| Crystal | Space group | Method | Mean imaginary part of the interband dielectric function from 800 to 2500 nm |
|---|---|---|---|
| YVB4 | Pbam | r2SCAN | 26 |
| rock salt YSe | - | r2SCAN | 2.0 |
| Y5Ir2Sb | I4/mcm | r2SCAN | 32 |
| Sr3Ga4Si2 | C2/m | r2SCAN | 9.0 |